DFT results

Formula & Space group & Case & Functional & Remark & Result \\
\hline
β-Ga2O3 & C2/m & Fe on Ga's site next to interstitial Li, charge +1, spin 5/2, on the Ga site with 6 O at a mean 2.00 Å, about C1 symmetry, nucleus: Ga with 4 O at 1.83 to 1.86 Å, 3.3 Å from the atom with the most spin & PBEsol on HSE06 geometries & - & quadrupole coupling eQVzz/h of ⁶⁹Ga 13.0 MHz; net spin on the atom (in its Voronoi cell) 0.010 electrons \\
GaInO4Zn & P2/m & Sn on the Ga site paired with a Zn vacancy (Sn_{Ga}–V_{Zn}), ordered-cation model, N↑ − N↓ equivalent to 1 μB at q = +2 and 0 μB at q = +1 & DD-r2SCAN & one charge is never the lowest (negative U); such values missed their lab check & emission width at 0 K (electron capture at charge +2) 0.59 eV \\